Compound & Symmetry & Case & Functional & E$_{strained}$ − E$_{unstrained}$ [meV/atom] & Mean in-plane stress (negative in compression) [GPa] \\
\hline
Cr & Im$\bar{3}$m & (001) in-plane biaxial strain of -0.5% & PET-MAD-S 1.6 (machine-learned potential) & 0.731 & -2.115 \\